DFT results

PBEsol on HSE06 geometries run on monoclinic ZrO2 in P21/c, no. 14, Al dopant on a Zr site paired with a Ta dopant on a Zr site (Al_{Zr}–Ta_{Zr}), charge +1, spin 1/2, about C1 symmetry, nucleus: Zr with 7 O at 2.04 to 2.31 Å, 2.31 Å from the atom with the most spin (remark: a lower, rearranged state exists) finished: ⁹¹Zr nuclear quadrupole coupling constant (NQCC) = -33.1 MHz, ∫(ρ↑ − ρ↓) dV over the atom's Voronoi cell = -0.012 electrons